crystal	case	method	remark	Arrhenius activation energy of the surface reaction starting from the adsorbed state at 250 °C [eV]	log k (base 10, k in s⁻¹) for the surface reaction from the adsorbed state at 250 °C	log10 of the rate constant of the reverse reaction in s⁻¹ at 250 °C	log10 of the fraction of impinging molecules that react at 250 °C
amorphous SiO2 with 4.1 OH per nm²	reaction O-H* + Ta(NMe2)5 → O-Ta(NMe2)4* + HNMe2 (Ta(NMe2)5 = pentakis(dimethylamido)tantalum) at a full inhibitor layer of bis(dimethylamino)dimethylsilane (bound by SiMe2(NMe2)2 + H* → SiC4H12N* + C2H7N; 2.1 per nm²), 1.45 nm² cell, gas at 10 Pa	transition-state theory on ωB97M-V//r2SCAN+rVV10	not checked against measurements; an unconfirmed saddle; one patch of a glass that a learned potential made; the slab has a lower form; with estimated vibrations	1.07	-0.4	8.0	-12.3